First-principles data

With r²SCAN+rVV10, we obtain for C<sub>3</sub>F<sub>18</sub>LiP [P-1, triclinic] a lattice energy U<sub>L</sub> of 123.1 kJ/mol.
Calculations on C<sub>4</sub>F<sub>12</sub>P<sub>2</sub> [P-1, triclinic] with r²SCAN+rVV10 yield a lattice energy U<sub>L</sub> of 80.6 kJ/mol.
Calculations on AlF<sub>18</sub>P<sub>3</sub> [R32, rhombohedral] with r²SCAN+rVV10 yield a lattice energy U<sub>L</sub> of 102.0 kJ/mol.